Computed values

| compound | case | functional | remark | result |
|---|---|---|---|---|
| corundum (Al2O3) | complex formed by La incorporated on the Al sublattice and C incorporated on the Al sublattice, charge -2, spin 1/2, about C1 symmetry, nucleus: O with 1 C at 1.43 Å and 3 Al at 1.89 to 2.07 Å, 1.43 Å from the atom with the most spin | HSE06 | - | ¹⁷O A-tensor eigenvalue of smallest magnitude -2.11 MHz; ¹⁷O A-tensor eigenvalue of intermediate magnitude -3.70 MHz; largest-magnitude principal value of the ¹⁷O hyperfine tensor -32.6 MHz; core correction A1c to the ¹⁷O Fermi-contact hyperfine coupling 5.83 MHz |
| amorphous HfO2 between Ti3AlC(001) electrodes | added N atom (bonded to 3 Ti at 2.01 to 2.34 Å, 2 Al at 2.07 to 2.09 Å and 1 Hf at 2.34 Å; 0.3 Å outside the electrode's outer plane) at interstitial N (0.3 Å outside the electrode's outer plane) in a stack | PBEsol ΔSCF on r2SCAN geometries | atoms' shifts narrowly missed their lab check; one small model of the interface; the stack's own moments are left out; the oxide's binding energies are probably too high | N 1s core-electron binding energy (CEBE) from the Fermi level, with one-line calibration to experiment 397.42 eV |
| formation of Co(PF3)4* and H* from CoH(PF3)4* on the Co/Si-terminated CoSi(100) slab at an initial coverage of 14.1 Si* per nm² | surface cell area 1.56 nm² | optB88-vdW//rev-vdW-DF2 | the same calculation in rev-vdW-DF2 missed its lab check on clean surfaces' barriers; the surface itself rearranges; the clean surface's value is doubtful | difference in gas-referenced transition-state energy between the covered and clean surfaces (covered − clean) -0.01 eV |
| the gas-phase protolysis Mo(OH)2Cl2 + H2O → Mo(OH)3Cl + HCl | - | r2SCAN-D4//ωB97X-D3(BJ) | the same calculation in ωB97M-V missed its lab check on transition metals' reaction enthalpies | H(products) − H(reactants) at 298 K 28.0 kJ/mol |